Computed values

HSE06 predicts that a Cd atom occupying a Hf lattice site (Cd_Hf) in monoclinic hafnium oxide has a shortest Cd–O bond length, q = +2 of 2.11 Å, a Cd off-site displacement, q = +2 of 0.24 Å, a shortest Cd–O bond length, q = +1 of 2.20 Å, a Cd off-site displacement, q = +1 of 0.30 Å, a shortest Cd–O bond length, q = 0 of 2.15 Å and a Cd off-site displacement, q = 0 of 0.20 Å.

HSE06 predicts that Cd on Pb's site in PbZrO3 (Pbam) (on the 4h site with 8 O neighbours at a mean 2.73 Å) has a shortest Cd–O bond length, q = +2 of 2.26 Å, a Cd off-site displacement, q = +2 of 0.24 Å, a shortest Cd–O bond length, q = 0 of 2.27 Å, a Cd off-site displacement, q = 0 of 0.27 Å, a shortest Cd–O bond length, q = -2 of 2.81 Å and a Cd off-site displacement, q = -2 of 0.45 Å.

DD-RSH-CAM predicts that a Cd atom occupying a Zr lattice site (Cd_Zr) in ZrO2 (zirconia) (P42/nmc) (remark: this charge state isn't settled) has a shortest Cd–O bond length, q = +2 of 2.22 Å, a Cd off-site displacement, q = +2 of 0.06 Å, a shortest Cd–O bond length, q = 0 of 2.21 Å, a Cd off-site displacement, q = 0 of 0.03 Å, a shortest Cd–O bond length, q = -2 of 2.23 Å and a Cd off-site displacement, q = -2 of 0.00 Å.